Simulation summary

formula  symmetry  system  theory  remark  result
amorphous InGaZnO4 of low density (4.75 g/cm³)  -  In atom (bonded to 5 O; 3.74 Å from the defect) at interstitial H (charge -1; as H on metal; nearest metals Ga at 1.6 Å, Zn at 2.1 Å, Ga at 3.2 Å, Zn at 3.4 Å and In at 3.7 Å)  r2SCAN  such values missed their lab check, which had only other elements; a learned potential made the glass; usually not the lowest form at this charge; the sign means little, as η is near 1  QCC C_Q for In-115 321 MHz; asymmetry ηQ of the quadrupole coupling tensor 0.95
densified amorphous SiO2  -  one Xe atom, at one cell's lowest site, centred 2.95 Å from the nearest atom of the undisturbed glass, closest contact Xe to O 3.15 Å  r2SCAN on r2SCAN+rVV10 geometries  not checked against measurements; the glass is a bond-switching model  E(host + dissolved gas) − E(host) − E(free gas) 0.40 eV
the reaction SiHOH* → OH* + SiH* on Mo(321)  -  -  harmonic transition-state theory on rev-vdW-DF2  this method missed its lab check on barriers; further bonds break past the saddle  log₁₀ of the forward rate constant kf (s⁻¹) at 200 °C 10.3; log₁₀ of the forward rate constant kf (s⁻¹) at 300 °C 10.6; log₁₀ of the forward rate constant kf (s⁻¹) at 400 °C 10.9; log10 of the reverse reaction rate per site in s⁻¹ at unit coverages and 300 °C 3.9
CH2C(CH)O* dissociation to CHC(CH)O* + H* at the (10-15) surface of ruthenium  -  -  harmonic transition-state theory on optB88-vdW//rev-vdW-DF2  the same calculation in rev-vdW-DF2 missed its lab check on barriers  log₁₀ of the forward rate constant kf (s⁻¹) at 200 °C 5.6; log₁₀ of the forward rate constant kf (s⁻¹) at 300 °C 6.9; log₁₀ of the forward rate constant kf (s⁻¹) at 400 °C 7.9; log10 of the reverse reaction rate per site in s⁻¹ at unit coverages and 300 °C 6.3
As replacing Si at the Σ5 (210) symmetric tilt boundary about [001] in fluorite-structured NiSi2  -  1 solute atom per 1.30 nm²  RPBE  not checked against measurements; the cut leaves faces that lie above the crystal's plain ones  Rice-Wang change in cleavage work per impurity atom (negative when embrittling), impurity at its minimum-energy site on either cleaved surface -1.00 eV
H-terminated Si(111) (one H per surface Si atom)  -  etch step (*Si)Si(OH)3 + H2O(g) + NH3(g) → *SiH + NH3(g) + Si(OH)4(g) (H2O breaking the last Si-Si back bond, with NH3 as the proton's relay; once the site has reacted with 2 H2O), 1.15 nm² slab model  RPBE//r2SCAN+rVV10  r2SCAN+rVV10 missed its lab check on barriers; a higher saddle may lie on the way; may include the relief of strain in an etched pit  ΔE‡_rev (adsorbed products → TS) 2.23 eV
two-atom system of uncharged F and S in free space  -  lowest-energy state found, with respect to the isolated atoms  scalar-relativistic MP2  not checked against measurements  pair potential V(r) at r = 1.4 Å -2.868 eV
two-atom system of uncharged V and Pt in free space  -  lowest unrestricted SCF solution located  scalar-relativistic r2SCAN  -  ⟨S²⟩ value at R = 1.3 Å 3.76; ⟨S²⟩ value at R = 1.4 Å 3.76; ⟨S²⟩ value at R = 1.5 Å 3.77; ⟨S²⟩ value at R = 1.6 Å 3.77; ⟨S²⟩ value at R = 1.8 Å 3.80; ⟨S²⟩ value at R = 2 Å 3.84
adsorbed CO2 on Si-terminated tetragonal MoSi2(112)  -  -  r2SCAN+rVV10//rev-vdW-DF2  the same calculation in rev-vdW-DF2 missed its lab check on binding energies  Gibbs free energy change on adsorption (harmonic) at 200 °C and 10 Pa 0.28 eV; Gibbs free energy change on adsorption (harmonic) at 300 °C and 10 Pa 0.54 eV; Gibbs free energy change on adsorption (harmonic) at 400 °C and 10 Pa 0.79 eV
restructured surface of fluorine-containing amorphous HfO2 following exchange of 0.8 oxygen atoms per nm² for 2 F apiece  -  reaction O(surface) + F2(g) → 2 F(surface) + 1/2 O2(g), A = 1.20 nm² per surface cell  HSE06//r2SCAN+rVV10  not checked against measurements; one patch of a glass that a learned potential made  mean ΔE_rxn from zero up to this coverage -4.38 eV
cubic BAs  F-43m  interstitial Co  HSE06  a lower state may be missing; this method missed its lab check on levels  no-phonon line energy for hole trapping by the defect in charge state 0 1.21 eV; Franck–Condon shift for hole capture at charge 0 0.08 eV; luminescence peak if a centre of charge 0 captures a hole radiatively 1.13 eV; PL FWHM (300 K, hole capture, initial charge 0) 0.15 eV
pristine Mo(110) compared to a-SiO2 with a surface OH density of 4.1 per nm²  -  initial uptake of MoCl5 after the inhibitor trichloro(propyl)silane (100 Pa; a full layer wherever it stays), under 10 Pa of precursor  transition-state theory on optB88-vdW//r2SCAN+rVV10 (no better than guessing on published processes)  r2SCAN+rVV10 missed its lab check on sticking probabilities; first steps on ideal surfaces, not a film's selectivity; one patch of a glass that a learned potential made; the slab has a lower form; this approach missed its lab check on selectivity; uptake on Mo(110) is rough; uptake on SiO2 may be too low  log10 uptake rate on Mo(110) minus log10 uptake rate on SiO2 at 400 °C -2.5